Simulation summary

compound	symmetry	system	method	remark	result
tetragonal Na2CrO4 (sodium chromate(VI))	I-42m	(100) slab, 5.5 Å thick film	hybrid DFT (HSE06)	-	theoretical electronic band gap 4.7 eV
monoclinic Li3SbO4 (lithium orthoantimonate)	P2/c	(110) slab, 7.6 Å thick film	hybrid DFT (HSE06)	-	theoretical direct gap E_g,dir 3.196 eV
Rb2MnHgCl6	R-3	neutral Cl vacancy, 30-atom cell	DFT (r2SCAN)	not the ground state	theoretical widest gap in the density of states around E_F 0.942 eV; theoretical E_gap (HOMO-LUMO) 0.292 eV
Co3Cr	-	slab model of the (0001) surface, thickness ~8 Å, Ir replacing the outermost Co atoms	PBEsol+SOC	doubtful	maximum atom-resolved spin moment 0.448 μB
orthorhombic Bi3NaO4Br2	Amm2	-	PET-OMat-S+D3(BJ) (machine-learned potential)	-	mean atomic volume 19 Å³/atom
orthorhombic Cu12AgNiGe2	Imm2	-	DFT (r2SCAN)	-	volumetric mass density 9.148 g cm⁻³; nearest-neighbor distance averaged over all atoms 2.525 Å; a 5.174 Å; unit-cell parameter b 8.441 Å; lattice parameter c 8.932 Å; average nearest-neighbor distance around Ag (CN = 12) 2.629 Å
Heusler Co2MnSi	-	Zn(Co), 1-in-16 replacement	PBEsol+DMFT	-	largest screened d-shell local moment in the paramagnetic phase 3.284 μB; maximum instantaneous local moment of a d shell 3.487 μB
trigonal Ni4Co7Ru	P3m1	Ag(Ni) (site 4 of 4), doped with 8.33% silver	DFT-PBEsol	-	a 2.502 Å; lattice parameter c 24.04 Å; average of the 12 shortest interatomic distances from the doping site 2.536 Å; atomic volume change ΔΩ/Ω_0 1.559 %
tetragonal InPdCa2	P4/mmm	-	PET-OMat-S (machine-learned potential)	doubtful: it relaxed to a cell whose proportions differ from the given one's by over 8%	C44 20.65 GPa; Poisson's ratio (Voigt–Reuss–Hill average) 0.291; longitudinal sound velocity v_l (polycrystalline) 3.751 km s⁻¹; transverse sound velocity v_t of the polycrystalline aggregate 2.035 km s⁻¹; Θ_D (elastic) 230.3 K
triclinic InAlFe3Si3	P-1	-	SevenNet-0 (machine-learned potential)	-	mean atomic volume 13 Å³/atom
Th2Pd2In	P4/mbm	neutral In vacancy, 30-atom cell	DFT (r2SCAN)	-	average outward movement of the atoms coordinating the defect site 0.004 Å; largest displacement of a host atom 0.098 Å
HfNi6Si4	P-6m2	-	r²SCAN+rVV10	doubtful: the average over energy may be far from the value at the Fermi level itself, and can even change the other way	N(E) within ~0.4 eV of E_F 0.451 states/eV per atom
monoclinic ZnSr2NAs	P21/m	(100) slab, 19.5 Å thick film	PBEsol+U	-	electron affinity (EA) 1.8 eV
A15 Mo3Ge	Pm-3n	Sb(Ge), 1-in-8 replacement	hybrid DFT (HSE06)	-	energy of substitution 1.1 eV
rhombohedral Ca4S3	R-3m	-	DFT (r2SCAN)	-	a 4.003 Å; lattice parameter c 39.41 Å; volumetric mass density 2.336 g cm⁻³; nearest-neighbor distance averaged over all atoms 2.835 Å; shortest interatomic distance d_min 2.835 Å
MnFeCoNi	I-4m2	-	DFT (r2SCAN)	-	theoretical electronic band gap 0.0 eV
monoclinic ordered WS1.5Se0.5	P2/m	-	DD-r²SCANH	-	theoretical electronic band gap 1.4 eV
orthorhombic Cd5Zn3SeTe7	Pmm2	-	M08-SO	doubtful	589 nm extinction coefficient 0.000; real refractive index (193 nm) 3.192; 193 nm extinction coefficient 2.409
hexagonal PtTi6Te2	P-62m	(10-10) slab, 6.2 Å thick film	DFT (r2SCAN)	-	nearest-neighbor distance averaged over all atoms 2.640 Å; film thickness measured between the outermost atomic centers 4.501 Å; shortest interatomic distance d_min 2.466 Å
Ca3CrN3	Cmcm	neutral Cr vacancy, 28-atom cell	DFT (LDA)	-	N(E) within ~0.4 eV of E_F 0.211 states/eV per atom; net μ_spin per cell 0.000 μB; maximum atom-resolved spin moment 0.000 μB
Au2Bi3	P63/mmc	neutral Bi vacancy (6-fold site), 30-atom cell	DFT (r2SCAN)	-	N(E) within ~0.4 eV of E_F 0.425 states/eV per atom
trigonal ZnVSrF6	P312	(11-20) slab, 5.4 Å thick film	DFT-PBEsol	-	surface formation energy 0.5 J m⁻²
orthorhombic ordered W0.8Mo0.2Si2	Immm	-	DFT (r2SCAN)	-	a 3.211 Å; unit-cell parameter b 7.807 Å; lattice parameter c 16.07 Å
LuScB2O6	R-3	-	DFT (r2SCAN)	-	mean atomic volume 11 Å³/atom
tetragonal Be2BaN2	I4/mcm	neutral N(i), periodic cell with 30 atoms	DFT (r2SCAN)	-	largest displacement of a host atom 0.680 Å
tetragonal Ni6SiS2	I4mm	neutral Ni(Si), periodic cell with 36 atoms	DFT (r2SCAN)	-	average outward movement of the atoms coordinating the defect site 0.023 Å; largest displacement of a host atom 0.131 Å
orthorhombic InAl11P2Sb10	Amm2	-	BEEF-vdW	-	hole eff. mass (directional harmonic avg.) 0.293 m0
FePdNi3	P-1	(100) surface, 8.2 Å film	PET-OMat-S (machine-learned potential)	-	surface formation energy 2.1 J m⁻²
Nb2C	Pnma	B substituting for C, 1 in 8	rev-vdW-DF2	doubtful: it includes the strain energy of another functional's geometry	energy of substitution 0.9 eV
monoclinic AlGa3InSb5	Cm	(010) slab, 4.4 Å thick film	HISS+SOC	-	ionization energy 5.5 eV
tetragonal ordered Si0.5Sn0.5	P4322	-	vdW-DF-cx	-	theoretical electronic band gap 0.0 eV
tetragonal Pt4Y2GeSi3	P-4m2	neutral Y(Pt) (site 1 of 3), periodic cell with 30 atoms	DFT (r2SCAN)	-	N(E) within ~0.4 eV of E_F 0.367 states/eV per atom